DFT results

Calculations on TiAl7O12 in P1 with r2SCAN (remark: doubtful: the reference from which the result counts may be unsound) yield a mixing enthalpy with respect to Pbcn Al2O3 and Pbcn Ti2O3 of 23.09 meV per atom.